First-principles data

Calculations on the (010) facet of Al2InP3 (Cc, no. 9) (17.8 Å film) with rVV10 yield an ionization potential (IP) of 5.62 eV.

With PBEsol, we obtain for the (100) facet of Rh9Sc2La (C2/m, no. 12) (12.6 Å film) a surface energy σ of 2.05 J/m².

Calculations on the (110) facet of CuPt2W (P4/mmm, no. 123) (3.9 Å film) with PBEsol yield a near-Fermi-level density of states (DOS, window half-width ≈ 0.2 eV) of 0.847 states/eV per atom.

With r²SCAN+D3(BJ)-ATM, we obtain for a neutral S vacancy (site 3 of 4) in ZrTi2VS8 (P-1) (36-atom cell) a near-Fermi-level density of states (DOS, window half-width ≈ 0.4 eV) of 0.257 states/eV per atom, a spin polarization around the Fermi energy of 80.08 %, a total spin moment ms of the cell of 5 μB and a largest atomic spin magnetic moment of 1.650 μB.